Computed values

compound; space group; system; theory; result; observed
FeAl2; I4/mmm, #139; on the lattice of RuAl2; DFT (PBE); compression modulus 96 GPa; -
3R-WS2; R3m; -; GFN1-xTB (tight binding); theoretical minimum direct energy gap 2.160 eV; smallest direct gap 2.06 eV (3R, 77 K, A exciton transition energy, exciton binding not added)